DFT results

Within r2SCAN, SrCo₄B₄ [P4₂/n] is found to have a shear modulus μ of 116 GPa, a Young's modulus (Y) of 291 GPa, a Poisson's ratio σ of 0.26, a volumetric mass density of 6.45 g/cm3, a modulus of hydrostatic compression of 197 GPa and a universal anisotropy index A^U of 0.28.
Cu₂TeSe₃ [Cc] was studied in r2SCAN, where its E_form equals -0.1 eV per atom.
orthorhombic ZnSiN₂ was studied in r2SCAN, where its conduction-band effective mass along c equals 0.33 m_0, its electron m* (∥ b) equals 0.34 m_0 and its conduction-band effective mass along a equals 0.38 m_0.
Within r2SCAN+rVV10, Ba₂Se₃S [P1] is found to have an average QTAIM atomic volume of Ba of 27.6 Å3, an average QTAIM atomic volume of Se of 35.0 Å3 and an average QTAIM atomic volume of S of 32.3 Å3.
Within r2SCAN, ErPtIn [P-62m] is found to have a g(E_F) of 0.76 per eV per atom.
Within r2SCAN+rVV10, C28H28CdCl2N8 [P-1] is found to have a distance to the convex hull of 188 meV/atom, a cohesive energy of 4.91 eV per atom and a volumetric mass density of 1.64 g/cm3.
Within r2SCAN, Ca2CoGa6 [P-3m1] is found to have an E_form of -0.4 eV per atom.
IrVI₆ [P-31m] was studied in r2SCAN+U+rVV10, where its E_form equals -0.4 eV per atom.
Within r2SCAN, ThSiS [I4/mmm] is found to have a stiffness matrix element C11 of 198 GPa, a stiffness matrix element C12 of 61.8 GPa, a stiffness matrix element C13 of 66.9 GPa, a stiffness matrix element C33 of 184 GPa, a stiffness matrix element C44 of 66.4 GPa and a stiffness matrix element C66 of 77.6 GPa.
Mg₂PtZn [Cmcm] was studied in r2SCAN, where its average Bader charge of Mg equals 1.56 e, its average Bader charge of Pt equals -2.82 e and its average Bader charge of Zn equals -0.31 e.
Within r2SCAN, Sc₆Se₅S [C2/m] (remark: metallic, and in good metals electrons carry most of the heat) is found to have a bulk-to-shear modulus ratio of 1.65, a longitudinal wave velocity of 5.64 km/s, a transverse elastic wave velocity v_t of 3.27 km/s, a mean acoustic wave velocity of 3.63 km/s, a Θ_D of 397 K and a κ_ph,min of 0.92 W/mK.
Within r2SCAN, CaPd3P2 [C2/m] is found to have an interband part of Im ε(ω) at a photon energy of 3 eV of 7.9 and an interband part of Im ε(ω) at a photon energy of 5 eV of 5.9.
Within r2SCAN, RbYP₂O₇ [P2₁/c] is found to have a hole eff. mass (6° from ab-plane normal) of 5.7 m_0, a m_h* along b of 9.0 m_0 and a valence-band hole effective mass at an angle of 6° to a of 26 m_0.
SrCdOS [P6₃mc] was studied in r2SCAN, where its n-type DOS effective mass equals 0.27 m_0, its N_C (300 K) equals 3.6e+18 cm⁻³, its E_CB2 − E_CB1 equals 0.87 eV, its hole effective mass m_p* equals 1.3 m_0, its m*_DOS,h equals 2.0 m_0 and its N_V (300 K) equals 7e+19 cm⁻³.
C₆H₁₆F₂N₂O₆SU [P-1] was studied in r2SCAN+rVV10, where its distance to the convex hull equals 84 meV/atom, its cohesive energy equals 4.52 eV per atom, its volumetric mass density equals 2.82 g/cm3 and its formation energy with SOC equals -0.962 eV per atom.
Within HSE06, Ag₂OsCl₆ [R-3] is found to have a computed energy band gap of 1.3 eV.
Within r2SCAN+rVV10, XeF₃ [P2₁/c] is found to have a bulk-to-shear modulus ratio of 1.98, a longitudinal wave velocity of 2.54 km/s, a transverse elastic wave velocity v_t of 1.39 km/s, a mean acoustic wave velocity of 1.55 km/s, a Θ_D of 178 K and a κ_ph,min of 0.44 W/mK.
ZnTa₂O₆ [Imm2] was studied in r2SCAN, where its Ta–O nearest-neighbor distance equals 1.92 angstrom and its Zn–O nearest-neighbor distance equals 1.96 angstrom.
Within r2SCAN, La₃YCu₂ [Pmc2₁] (remark: metallic, and in good metals electrons carry most of the heat) is found to have a bulk-to-shear modulus ratio of 2.44, a longitudinal wave velocity of 3.23 km/s, a transverse elastic wave velocity v_t of 1.66 km/s, a mean acoustic wave velocity of 1.86 km/s, a Θ_D of 184 K and a κ_ph,min of 0.40 W/mK.
Within r2SCAN, CaLaPd5P2 [P4/mmm] is found to have an EFG V_zz (Ca) of 0.68 ×10²¹ V/m², a Ca-site field-gradient asymmetry parameter of 0.00, an absolute value of eQV_zz/h at the calcium nucleus of 0.668 MHz, a highest nuclear quadrupole resonance frequency of calcium of 0.143 MHz, an EFG V_zz (La) of -5.59 ×10²¹ V/m² and a La-site field-gradient asymmetry parameter of 0.00.
Within r2SCAN, RhPd9Cu2 [P4/mmm] is found to have a d ln M/d ln V of 3.03 and a modulus of hydrostatic compression of 181 GPa.
Within r2SCAN, Mg₂HgTe₃ [Cc] is found to have a non-SOC r2SCAN band gap of 1.75 eV.
Within r2SCAN+rVV10, Y₆GaTe₃S₂ [C2/m] is found to have a stiffness matrix element C46 of 22.8 GPa.
Within r2SCAN, Pt₇ZnBi₂P₂ [I4/mmm] is found to have a shear modulus μ of 50.6 GPa, a Young's modulus (Y) of 137 GPa, a Poisson's ratio σ of 0.35, a volumetric mass density of 14.2 g/cm3, a modulus of hydrostatic compression of 151 GPa and a universal anisotropy index A^U of 0.64.